Simulation summary

| formula | symmetry | theory | remark | result |
|---|---|---|---|---|
| BaAu2In5 | C2/m | DFT (r2SCAN) | - | average volume of barium atoms by Bader partitioning 28.6 Å3; average volume of gold atoms by Bader partitioning 27.7 Å3; average volume of indium atoms by Bader partitioning 24.3 Å3 |
| YPtSi2 | Immm | DFT (r2SCAN) | - | ε″ (interband, 0.5 eV) 33; ε″ (interband, 0.75 eV) 24; ε″ (interband, 1 eV) 23; ε″ (interband, 1.25 eV) 15; ε″ (interband, 1.5 eV) 16; ε″ (interband, 2 eV) 16 |
| Sc2PdSi3 | Fmmm | DFT (r2SCAN) | - | ε″ (interband, 0.5 eV) 33; ε″ (interband, 0.75 eV) 29; ε″ (interband, 1 eV) 19; ε″ (interband, 1.25 eV) 16; ε″ (interband, 1.5 eV) 18; ε″ (interband, 2 eV) 21 |
| Na2UO2Cl4 | C2/m | r2SCAN+rVV10 | - | average volume of sodium atoms by Bader partitioning 9.8 Å3; average volume of uranium atoms by Bader partitioning 16.1 Å3; average volume of oxygen atoms by Bader partitioning 19.1 Å3; average volume of chlorine atoms by Bader partitioning 35.4 Å3 |
| zirconium ditelluride (ZrTe2) | C2/m | r2SCAN+rVV10 | - | elastic modulus c44 43.4 GPa; elastic modulus c55 36.6 GPa; elastic modulus c66 25.6 GPa; elastic modulus c15 6.0 GPa; elastic modulus c25 4.7 GPa; elastic modulus c35 -0.8 GPa |
| CsNbV2O8 | P2_1/m | DFT (r2SCAN) | - | mean atomic volume 17.1 Å3/atom |
| cubic Rb2KHoF6 | - | r2SCAN shifted to the HSE06 gap | 4f levels left out | static refractive index n(0) 1.41; ε_inf 1.99; n at 589 nm 1.42; Abbe number 97; direct-transition absorption onset at α = 1 × 10⁴ cm⁻¹ 8.29 eV; calculated absorption edge offset above E_g 0.04 eV |
| Na2YBiS4 | P2/m | DFT (r2SCAN) | - | shortest Y–S bond length 2.76 Å; shortest Bi–S bond length 2.82 Å; shortest Na–S bond length 2.89 Å |
| Li2ZnSnSe4 | Pc | DFT (r2SCAN) | - | elastic modulus c46 -0.5 GPa |
| Hf2ZrNi9 | P4/mmm | DFT (r2SCAN) | - | E_form -0.44 eV per atom |
| Rb3IrO4 | I4/mmm | r2SCAN shifted to the HSE06 gap | - | static refractive index n(0) 1.98; ε_inf 3.94; n at 589 nm 2.10; long-wavelength refractive-index anisotropy 0.448; birefringence Δn at 589 nm 0.588; direct-transition absorption onset at α = 1 × 10⁴ cm⁻¹ 1.94 eV |
| chromium ditelluride (CrTe2) | P6_3mc | r2SCAN+rVV10 | - | slope of ln(magnetic moment) vs. ln(volume) 0.45; bulk modulus B 36.2 GPa |
| SrGaH5 | Pnma | DFT (r2SCAN) | - | DOS effective mass m_d* of the conduction band 1.0 m_0; conduction-band effective DOS at 300 K 2.5e+19 cm⁻³; energy of the next conduction band above the lowest one 0.09 eV; hole effective mass 4.4 m_0; m*_DOS,h 9.6 m_0; N_V (300 K) 7.5e+20 cm⁻³ |
| Fr2RuF6 | P-3m1 | DFT (r2SCAN) | - | energy above the convex hull 0.0 meV per atom; ρ 6.16 g/cm3; formation energy with SOC -2.576 eV per atom |
| CaNiGe2Si | I4mm | DFT (r2SCAN) | - | 3d orbital population per Ni atom (occupied states) 8.9; E_F-referenced center of mass of the occupied Ni 3d partial DOS -2.44 eV; 4s orbital population per Ge atom (occupied states) 1.6; E_F-referenced center of mass of the occupied Ge 4s partial DOS -8.53 eV; 4p orbital population per Ge atom (occupied states) 2.9; E_F-referenced center of mass of the occupied Ge 4p partial DOS -3.78 eV |
| Na3BaSr2BiAs2 | Amm2 | hybrid DFT (HSE06) | - | calculated band gap 1.16 eV |
| ErAgSe2 | P2_12_12_1 | DFT (r2SCAN) | - | 4d orbital population per Ag atom (occupied states) 9.8; centroid of the occupied Ag 4d PDOS (E_VBM = 0) -3.60 eV; 5d orbital population per Er atom (occupied states) 1.8; 4p orbital population per Se atom (occupied states) 4.8; centroid of the occupied Se 4p PDOS (E_VBM = 0) -2.75 eV |
| WMo2NiB3 | Cmcm | DFT (r2SCAN) | - | shear modulus 205 GPa; Young's modulus of elasticity 510 GPa; Poisson's ratio ν 0.24; ρ 10.8 g/cm3; bulk modulus B 329 GPa; universal elastic anisotropy index 0.12 |
| Pd7Cu2 | C2/m | DFT (r2SCAN) | - | slope of ln(magnetic moment) vs. ln(volume) 9.10; bulk modulus B 178 GPa |
| La2Rh2Ir5 | R-3m | DFT (r2SCAN) | - | DOS at the Fermi level 0.83 per eV per atom |
| KTlCoI4 | P2_1/m | r2SCAN+U+rVV10 | - | E_form -0.81 eV per atom |
| MnNi3Al2 | P-3m1 | DFT (r2SCAN) | - | ρλ product along the least favorable axis 17.2 ×10⁻¹⁶ Ω m² |
| TiV2Al | F-43m | DFT (r2SCAN) | - | partial DOS of Ti 3d states at E_F per eV and Ti atom 0.58; partial DOS of V 3d states at E_F per eV and V atom 1.04; partial DOS of Al 3p states at E_F per eV and Al atom 0.29 |
| Y2PdAl6Si4 | R-3m | DFT (r2SCAN) | - | elastic modulus c11 166 GPa; elastic modulus c12 61.5 GPa; elastic modulus c13 50.5 GPa; elastic modulus c33 156 GPa; elastic modulus c44 53.1 GPa; elastic modulus c14 12.3 GPa |
| YZrB4 | Immm | DFT (r2SCAN) | - | spectral reflectance R(λ) at 450 nm 44 %; spectral reflectance R(λ) at 550 nm 44 %; spectral reflectance R(λ) at 633 nm 39 %; spectral reflectance R(λ) at 650 nm 39 % |
| LaAu2In | P6_3/mmc | DFT (r2SCAN) | - | CIELAB lightness L* 75; CIELAB a* 2; CIELAB yellow-blue coordinate b* 9; CIELAB chroma C* 10 |
| Nb2FePtSn2 | I-42d | DFT (r2SCAN) | - | K_0 171 GPa |
| Ag3BiSe3 | R-3 | r2SCAN+rVV10 shifted to the HSE06 gap | - | ordinary index n_o at 589 nm (E ⊥ c) 5.55; n (E ∥ c, λ = 589 nm) 4.71 |
| Sc5TaRu6 | Cmmm | DFT (r2SCAN) | - | ρλ product along the least favorable axis 9.34 ×10⁻¹⁶ Ω m² |
| LuV6Sn6 | P6/mmm | DFT (r2SCAN) | - | 5d orbital population per Lu atom (occupied states) 2.5; E_F-referenced center of mass of the occupied Lu 5d partial DOS -2.49 eV; 4f orbital population per Lu atom (occupied states) 14; E_F-referenced center of mass of the occupied Lu 4f partial DOS -4.88 eV; 3d orbital population per V atom (occupied states) 4.0; E_F-referenced center of mass of the occupied V 3d partial DOS -1.45 eV |
| AgBr7 | P-1 | hybrid DFT (HSE06) | - | calculated lowest direct bandgap 2.26 eV; calculated E_g^SOC 2.05 eV |
| SrAcCuO4 | Cmcm | DFT (r2SCAN) | - | energy above the convex hull 0.0 meV per atom; cohesive energy 5.42 eV per atom; ρ 7.65 g/cm3; formation energy with SOC -2.480 eV per atom |